DFT results

Within HSE06, monoclinic Li3VH2P2O9 (C2/m) is found to have a theoretical electronic band gap of 3.45 eV.
triclinic C10H14B2Cl4N2O4Pd (P-1) was studied in HSE06, where its theoretical electronic band gap equals 3.32 eV.